Simulation summary

gaseous PdCp(NH2) (name: amido(cyclopentadienyl)palladium) was studied in ωB97M-V//ωB97X-D3(BJ), where its ground state multiplicity M equals 1.